First-principles data

When the reaction Si-O + H2O → Si-OH + H-O of one molecule with one Si-O bond in densified SiO2 glass (minimum encountered when sampling such bonds) is calculated with PBE0-D3(BJ) on r²SCAN+rVV10 geometries (remark: barely checked against measurements; the glass is a bond-switching model; probably about 0.2 eV too low, to judge by coupled cluster on molecules), the relative TS energy ΔETS (w.r.t. the gas-phase reactant and guest-free glass) is 0.07 eV. When the reaction O-H* + Ru(EtCp)2 → O-Ru(EtCp)* + EtCpH (Ru(EtCp)2 = bis(ethylcyclopentadienyl)ruthenium) at a full inhibitor layer of butylphosphonic acid (bound by BuPO3H2 + OH* → PC4H10O3* + H2O; 3.3 per nm²), less one molecule per cell, on a-HfO2 slab with 6.7 surface OH per nm² (1.19 nm² supercell) is calculated with ωB97M-V//r²SCAN+rVV10 (remark: not checked against measurements; an unconfirmed saddle; one patch of a glass that a learned potential made), the ETS − E(separated reactants) is 0.85 eV, the ΔE‡ (from the adsorbed state) is 2.24 eV and the ΔETS = ETS(with inhibitor) − ETS(without inhibitor), best site on each surface is -0.06 eV. When the reaction AlMe3 → AlMe2* + Me* (AlMe3 = trimethylaluminium) at a full inhibitor layer of bis(dimethylamino)dimethylsilane (bound by SiMe2(NMe2)2 + H* → SiC4H12N* + C2H7N; 1.8 per nm²), less one molecule per cell, on amorphous Al2O3 with 7.2 OH per nm² (1.11 nm² cell) is calculated with ωB97M-V//r²SCAN+rVV10 (remark: not checked against measurements; one patch of a glass that a learned potential made; the slab has a lower form), the ETS − E(separated reactants) is -1.51 eV, the ΔE‡ (from the adsorbed state) is 0.27 eV, the ΔETS = ETS(with inhibitor) − ETS(without inhibitor), best site on each surface is -0.23 eV and the reaction energy to the adsorbed products, relative to the separated reactants is -2.07 eV. When the reaction WCl5 → WCl5* (in which the surface's Si-N bond parts) on amorphous Si3N4, surface groups: 4.3 NH2/nm² + 4.3 NH/nm² (1.16 nm² supercell) is calculated with optB88-vdW//r²SCAN+rVV10 (remark: r2SCAN+rVV10 missed its lab check on barriers; its edge-sharing tetrahedra may be unusually reactive; one patch of a glass that a learned potential made; the slab has a lower form), the ETS − E(separated reactants) is -1.14 eV.